Computed values

polar orthorhombic HfO2 in #29, defect pair of yttrium at the hafnium position and tantalum at the hafnium position (Y_Hf–Ta_Hf), charge +1, spin 1/2, about C1 symmetry, nucleus: Ta with 7 O at 1.92 to 2.25 Å, part of the defect, 4.84 Å from the atom with the most spin; PBEsol on HSE06 geometries (remark: transition-metal guests' couplings missed their lab check; the PAW potential made test molecules' isotropic parts too large; the electron may be partly the host's own; the isotropic part lacks core polarization); isotropic hyperfine interaction parameter for tantalum-181: 0.62 MHz